{"formula": "the transition state of the gas-phase ligand exchange Ir(acac)(CO)2 + AlH(CH3)2 → IrH(CO)2 + Al(acac)(CH3)2", "case": "singlet path, step 1 of 2; acac: acetylacetonate", "xc": "ωB97X-D3(BJ)", "length of the Ir–O bond that is cleaved in the reaction [Å]": 2.15, "MBO(Ir–O) for the bond broken during the reaction": 0.59, "length of the Al–H bond that is cleaved in the reaction [Å]": 1.71, "MBO(Al–H) for the bond broken during the reaction": 0.72, "separation of the iridium and hydrogen atoms between which the reaction forms a bond [Å]": 1.89, "Mayer bond order of the new Ir–H bond made by the reaction": 0.20}
{"formula": "the aqueous cleavage of the Si-Si bond of SiF3-Si(SiH3)2GeH3 (a cluster model of SiGe) by HF", "case": "3 further explicit waters, etchant at 1 mol/L, associative path", "xc": "LC-ωPBE-D3(BJ)/SMD//B3LYP-D4", "remark": "this method missed its lab check; B3LYP-D4 and ωB97M-V disagree, so the saddle may be misplaced", "activation free energy at 25 °C (largest rise from the reactants or any earlier minimum) [kJ mol⁻¹]": 107.1, "log10(k_Eyring/s⁻¹) per bond at 25 °C with 1 mol/L etchant": -6.0}
{"formula": "zinc-blende ZnS", "case": "interstitial Mo atom", "xc": "DD-RSH-CAM", "remark": "a lower state may be missing; this method missed its lab check on levels", "PL FWHM (300 K, hole capture, initial charge +1) [eV]": 0.33}
{"formula": "a-GaZnO (Ga:Zn = 1:2)", "case": "O atom (neighbours Zn at 1.88 Å (which has 4 O), Zn at 1.89 Å (3 O), Zn at 1.91 Å (4 O); 3.21 Å from the defect) at an O vacancy (charge 0; the missing O was bonded to 1 Ga and 3 Zn; nearest metals Zn at 1.6 Å, Zn at 1.7 Å, Ga at 1.8 Å, Zn at 2.3 Å and Zn at 3.5 Å)", "xc": "LAK ΔSCF on r2SCAN geometries", "remark": "not checked against measurements; a learned potential made the glass", "O 1s core-level shift (CLS) from the mean O binding energy in the pristine film [eV]": -0.73}
{"formula": "a-In–Ga–Zn–O with cation ratio In:Ga:Zn = 2:1:3", "case": "O atom (bonded to 2 Ga and 1 Zn; 3.10 Å from the defect) at interstitial H (charge +1; as a hydroxyl; nearest metals Ga at 2.5 Å, In at 2.5 Å, Ga at 2.8 Å, Zn at 2.9 Å and In at 2.9 Å)", "xc": "HSE06 on r2SCAN geometries", "remark": "such values missed their lab check; a learned potential made the glass", "¹⁷O QCC (C_Q) [MHz]": 6.08}
{"formula": "gas-phase silylation Pt(CH₃)₂(cod) + Si₂Cl₆ → Pt(SiCl₃)(CH₃)(cod) + SiCl₃CH₃", "case": "cod: 1,5-cyclooctadiene", "xc": "r2SCAN-D4//ωB97X-D3(BJ)", "remark": "not checked against measurements", "ΔH_rxn at 298 K [kJ mol⁻¹]": -144.6}
{"formula": "β-Si3N4(0001) with 6.0 OH and 6.0 NH per nm², after adsorbing 1.3 HCl per nm²", "case": "1.50 nm² cell", "xc": "r2SCAN+rVV10", "remark": "a rebuilt layer, which a real surface needn't reach; the starting surface has a lower form", "number of broken back bonds per cell": 2}
{"formula": "alpha-Al2O3", "sg": "R-3c", "case": "Hg on Al's site, charge 0, spin 1/2, about C1 symmetry, nucleus: O with 3 Al at 1.82 to 1.94 Å and 1 Hg at 2.08 Å, 3.0 Å from the atom with the most spin", "xc": "PBEsol on HSE06 geometries", "isotropic part of the ¹⁷O hyperfine tensor [MHz]": -6.35, "axial component of the ¹⁷O hyperfine tensor, (A∥ − A_iso)/2 [MHz]": -13.0, "∫(ρ↑ − ρ↓) dV over the atom's Voronoi cell [electrons]": 0.075}
{"formula": "clean (2 × 1) Si(001) surface", "case": "band of the bend of SiH bonded to B, C and two Si (the lower in wavenumber of 2 such; one mode per cell) at the reacting site after the step BH3(g) → BH2* + H* (at the two atoms of one dimer (bare Si and bare C)), slab model with a cell area of 2.4 nm²", "xc": "r2SCAN+rVV10", "remark": "the product may have lower forms", "fraction of the band's vibrational character from the assigned motion [%]": 63}
{"formula": "wurtzite zinc monoxide", "case": "Pd incorporated on the Zn sublattice, charge +1, spin 3/2, about C3v symmetry, nucleus: Zn with 4 O at 1.95 to 2.02 Å, 3.24 Å from the atom with the most spin, mean of 3 alike", "xc": "DFT-HSE06", "remark": "the isotropic part lacks core polarization", "isotropic hyperfine coupling constant of ⁶⁷Zn [MHz]": -1.90, "axial hyperfine parameter b(⁶⁷Zn) (where A∥ = a + 2b) [MHz]": 0.19}
{"formula": "the reaction Co(tmeda)Cl2* → Co(tmeda)Cl* + Cl* on Si-terminated CoSi2(111) precovered with 5.4 CH3 per nm²", "case": "1.49 nm² cell, tmeda: tetramethylethylenediamine", "xc": "r2SCAN+rVV10//rev-vdW-DF2", "remark": "the same calculation in rev-vdW-DF2 missed its lab check on clean surfaces' barriers; the surface itself rearranges; the barrier may be too low, as DFT didn't follow the whole path; the clean surface was searched harder than the layer", "E_TS(covered) − E_TS(clean), both relative to the gas phase [eV]": 0.53}
{"formula": "fluorinated bixbyite Y2O3(111), with 3.1 bridging F per nm², after adsorbing 1.0 HF per nm²", "case": "reaction HF(g) → HF(surface, split or whole), 1.94 nm² cell", "xc": "r2SCAN+rVV10", "remark": "not checked against measurements", "coverage-averaged reaction energy, 0 → this coverage [eV]": -2.50, "average reaction energy from 0.5 per nm² to this coverage [eV]": -2.52}
{"formula": "wurtzite aluminium nitride", "sg": "P6₃mc", "case": "Fe incorporated on the Al sublattice, charge +1, spin 2, about C3v symmetry, nucleus: Fe with 4 N at 1.89 to 1.91 Å, part of the defect and with the most spin", "xc": "DFT-HSE06", "remark": "transition-metal guests' couplings missed their lab check; the orbital term is left out, and may be large", "⁵⁷Fe hyperfine principal value of smallest magnitude [MHz]": -10.1, "⁵⁷Fe hyperfine principal value of intermediate magnitude [MHz]": -10.1, "largest-magnitude principal component of A(⁵⁷Fe) [MHz]": -18.7, "core-polarization contribution to the ⁵⁷Fe isotropic hyperfine coupling constant [MHz]": -30.4}
{"formula": "L1₂ Al₃Sc Σ11 (113)[11̄0] symmetric tilt grain boundary with Mo replacing Sc", "case": "segregant areal density 0.9 nm^-2", "xc": "DFT-r2SCAN", "nearest-neighbour Mo–Al spacing (minimum) [Å]": 2.65, "nearest-neighbour Mo–Sc spacing (minimum) [Å]": 2.94, "QTAIM (Bader) atomic charge of the Mo solute [e]": -1.90, "segregation-induced normal expansion of the grain boundary, relative to the undecorated boundary [Å]": -0.05}
{"formula": "zinc-blende indium monophosphide", "case": "Sn incorporated on the In sublattice adjacent to a vacant In site, minimum-energy configuration at every charge state", "xc": "DFT-r2SCAN", "relaxation volume at charge -2, Fermi level at the top of the valence band [Å3]": -21.8, "V_rel (q = -2, E_F = CBM) [Å3]": -49.2, "min. slope of formation energy vs. (001) biaxial tensile strain across orientational variants of the defect, q = -2, E_F = VBM [meV/%]": 78, "(dE_f/dε_∥)_max over orientations, (001) biaxial strain, tension positive, q = -2, E_F = E_VBM [meV/%]": 88, "strain sensitivity of the defect formation energy under [110] uniaxial tensile stress, signed minimum over orientations (q = -2, Fermi level at VBM) [meV/%]": 35, "strain coefficient of the formation energy (tension positive) for uniaxial loading along [110] with free lateral relaxation, most positive over orientations, charge -2, Fermi level at E_V [meV/%]": 44}
{"formula": "unmodified tungsten (110)", "case": "ordered monolayer of the carboxylic acid C11H5F17O2 (R-COOH → RCOO* + ½ H2, R = 1H,1H,2H,2H-perfluorodecyl), grafting density 2.36 molecules/nm², 1 per simulation cell", "xc": "rev-vdW-DF2", "remark": "a carboxylate has bent over, and binds through its carbon too", "number of gauche torsions along the tails, N_g [per cell]": 0, "average number of bonds to the surface [per molecule]": 6, "average C–W bond length (molecule–surface) [Å]": 2.46}
{"formula": "α-cristobalite SiO2(101) with 4.9 single silanols per nm²", "case": "band of the rock of CH3 bonded to N (mixed with the antisymmetric N-C stretch of CH3 bonded to N; bend of OH bonded to Si; the 2nd highest in wavenumber of 3 such; 10 modes per cell) at the reacting site after the step O-SiMe3* + Sn(NMe2)4 → O-Sn(NMe2)3* + SiMe3(NMe2) (earlier: SiMe3(NMe2) binds at O-H and loses NMe2 as HNMe2), 1.6 nm² cell", "xc": "DFT-PBEsol", "remark": "such values missed their lab check in r2SCAN+rVV10; the product may have lower forms", "intensity-weighted centroid of the harmonic frequencies [1/cm]": 1092}
{"formula": "ZrN", "sg": "Fm-3m", "case": "under a constant hydrostatic pressure of 4 GPa, in shear on (110) along [1-10], other stresses relaxed, stress and strain counted from the hydrostatic state", "xc": "DFT-r2SCAN", "remark": "not checked against measurements; approximate; only a few wavevectors were tested", "soft-phonon-limited theoretical strength (true stress) [GPa]": 24.4, "critical engineering shear strain γ_c for the first lattice instability [%]": 12.0}
{"formula": "near-interface N_O in an a-Al₂O₃/a-InGa₃Zn₂O₈ stack", "case": "layer: amorphous Al₂O₃, distance from interface 1: 5.2 Å, bonded atoms: 4 Al", "xc": "DFT-HSE06", "remark": "one site in one model", "total spin magnetic moment (q = -1) [μ_B]": 0.00, "nearest-neighbour distance of the N atom (N–Al), q = -1 [Å]": 1.843, "Q(N) from IAO analysis, charge state -1 [e]": -1.11}
{"formula": "fluorinated monoclinic ZrO2(-111), with 18.0 F per nm²", "case": "reaction Zr(C2H5)2* + F* + Zn(C2H5)2(g) → Zr(C2H5)3* + ZnF(C2H5)(g) at a top Zr atom (originally bonded to 6 F; already out on the surface, 6.4 Å from its lattice site), in a rebuilt form of the surface, 1.33 nm² cell", "xc": "r2SCAN+rVV10", "remark": "not checked against measurements; the last uptake includes an O atom's return to its site; the surface has many rebuilt forms, and lower ones may exist; the surface is metastable, as it has a lower form", "ligand uptake energy (negative = exothermic) [eV]": 1.29}
{"formula": "TaN (tantalum(III) nitride)", "sg": "P6̄2m", "case": "B bound to the N vacancy, B in 5-fold Ta coordination", "xc": "DFT-r2SCAN", "energy quantum of the softest of the three localised boron vibrations with the host held fixed [meV]": 84, "B vibrational energy ħω (middle of three modes, frozen host lattice) [meV]": 92, "highest vibrational mode energy ħω of B (host atoms fixed) [meV]": 103}
{"formula": "the reaction Rh(acac)(cod)* → Rh(acac)* + cod* on Rh(211) precovered with 7.9 O per nm²", "case": "1.78 nm² cell, acac: acetylacetonate, cod: 1,5-cyclooctadiene", "xc": "harmonic transition-state theory on rev-vdW-DF2", "remark": "this method missed its lab check on clean surfaces' barriers; the surface itself rearranges; DFT didn't follow the whole path; may be too fast, as any rise to the separated fragments isn't counted", "log10 of the forward rate coefficient in s⁻¹ at 200 °C": -0.3, "log10 of the forward rate coefficient in s⁻¹ at 300 °C": 2.2, "log10 of the forward rate coefficient in s⁻¹ at 400 °C": 4.0}
{"formula": "aqueous-phase reaction in which H₂SO₅ oxidizes the Ge-H bond of a GeH(SiH₃)₂-H cluster used to model SiGe", "case": "microsolvated by 3 additional waters, 1 M etchant with its components preassociated, oxidation in a single step", "xc": "B3LYP-D4/C-PCM", "remark": "this method missed its lab check; B3LYP-D4 and ωB97M-V disagree, so the saddle may be misplaced; ωB97M-V's barriers for Ge and SiGe are far above those from measured etch rates", "free energy rise between the two structures that determine the ωB97M-V barrier (25 °C) [kJ mol⁻¹]": 92.5}
{"formula": "pristine Al(110) after an uptake of 4.4 O atoms nm⁻²", "case": "recoil ejection of AlO from the surface, outward normal recoil on the AlO moiety as a whole, bridging ligands shared with neighbours included, surface coordination 1 Al-Al/3 Al-O/1 O-Al, Al 0.94 Å down from the highest atom, 0.90 nm² surface cell, 0 K, 11.85 eV, one trajectory, ejecta defined as the kicked atoms with ligands still bound, less any that have separated", "xc": "r2SCAN molecular dynamics", "peak retarding force on the leaving fragment [eV/Å]": 6.29, "Δz of the departing fragment at the maximum restoring force [Å]": 0.98}
{"formula": "Pt₂Si (diplatinum silicide)", "sg": "I4/mmm", "case": "free-standing (112) slab, 1.83 nm thick,, 9 atomic layers thick, [11̄0] transport direction, T = 300 K", "xc": "PBEsol on rescaled r2SCAN geometries", "remark": "not checked against measurements", "ballistic conductance normalised to width [G₀/nm]": 8.32, "ballistic conductance per unit cross-sectional area [×10¹⁵ S/m²]": 0.353, "ballistic G/A as a fraction of the bulk value": 0.652, "σ/σ_bulk (same constant τ)": 0.395}
{"formula": "a-InGaO (In:Ga = 1:2)", "case": "In atom (bonded to 6 O; 3.80 Å from the defect) at an O vacancy holding one H (charge +1; as H on metal; the missing O was bonded to 3 Ga; nearest metals Ga at 1.6 Å, Ga at 2.8 Å, Ga at 2.9 Å, In at 3.1 Å and Ga at 3.5 Å)", "xc": "DFT-r2SCAN", "remark": "not checked against measurements; a learned potential made the glass; without the cell's charged background, about 0.2 eV higher per unit of positive charge; with the core hole its sign may differ", "initial-state In 1s core-level binding energy shift relative to the In average in the defect-free film [eV]": -0.43, "initial-state In 1s core-level binding energy shift relative to the same atom in the defect-free structure [eV]": -0.11}
{"formula": "reaction Zr(CH3O)(MeCp)2(CH3)* → Zr(cyclo[C(CH2)CHCHCHCH])(CH3O)(MeCp)(CH3)* + H* on Si-terminated ZrSi2(021) (axes c < a < b)", "xc": "harmonic transition-state theory on r2SCAN+rVV10//rev-vdW-DF2", "remark": "the same calculation in rev-vdW-DF2 missed its lab check on barriers", "log10 of the forward rate coefficient in s⁻¹ at 200 °C": -1.5, "log10 of the forward rate coefficient in s⁻¹ at 300 °C": 0.9, "log10 of the forward rate coefficient in s⁻¹ at 400 °C": 2.7, "log₁₀(k_−1/s⁻¹), reverse step, per site with θ = 1 for each reacting adsorbate, T = 300 °C": -0.7, "log10 of the probability of reaction per surface impingement from the gas at 300 °C": -4.9}
{"formula": "the reaction CH3CH2OH* → CH3CH2O* + H* on Ir(111) precovered with 1.9 (Cp) per nm²", "case": "1.61 nm² cell", "xc": "rev-vdW-DF2", "remark": "this method missed its lab check on clean surfaces' barriers; the layer has a lower arrangement that the search missed", "activation energy from the adsorbed reactant [eV]": 0.65, "activation energy of the reverse reaction from the separately adsorbed products [eV]": 0.62}
{"formula": "interstitial H close to the interface of Al₂O₃ on the In-terminated (001) surface of InAs", "case": "7.1 Å into the InAs from interface 1, the upper cation-terminated (001) face of InAs against Al2O3, bonded to 1 As at charge +1, bonded to 1 In at charge -1", "xc": "DFT-r2SCAN", "remark": "one site in one model; one charge is only metastable; its depth differs with its charge; the same calculation in HSE06 missed its lab check", "ε(+1/-1) − E_VBM, InAs [eV]": 0.68, "ε(0/-1) − E_VBM, InAs [eV]": 0.27}
{"formula": "the reaction H2* → 2 H* on Al/Ir-terminated IrAl(110) precovered with 2.9 N(CH3)2 per nm²", "case": "1.02 nm² cell", "xc": "optB88-vdW//rev-vdW-DF2", "remark": "not checked against measurements", "energy of reaction with all species adsorbed separately [eV]": -1.24}
{"formula": "the gas-phase ligand exchange SiH(N(CH3)2)3 + Si2H6 → SiH2(N(CH3)2)2 + CH3N(CH3)SiH2SiH3", "xc": "transition-state theory with Eckart tunneling on r2SCAN-D4//ωB97X-D3(BJ)", "remark": "not checked against measurements", "log10 of the bimolecular rate constant in cm³/(molecule·s) at 100 °C (high-pressure limit)": -29.2, "log10 of the bimolecular rate constant in cm³/(molecule·s) at 200 °C (high-pressure limit)": -26.4, "log10 of the bimolecular rate constant in cm³/(molecule·s) at 300 °C (high-pressure limit)": -24.5, "log10 of the bimolecular rate constant in cm³/(molecule·s) at 400 °C (high-pressure limit)": -23.1}
{"formula": "subsurface F interstitial in NiSi(010) (Ni/Si termination)", "case": "axes b < a < c, weakest-bound F of an adlayer of 10.4 atoms/nm² (6 per cell) moved into its most stable site no more than 2.15 Å below the surface, other F atoms left on the surface", "xc": "rev-vdW-DF2", "remark": "a whole plane shifted sideways, so it may depend on the slab's size; metastable, as a structure with a displaced host atom lies lower", "lowest of the three vibrational frequencies of F (host atoms fixed) [1/cm]": 194, "F vibrational frequency (second highest of three modes, frozen lattice) [1/cm]": 227, "vibrational wavenumber of F in the frozen host (highest of its three modes) [1/cm]": 479}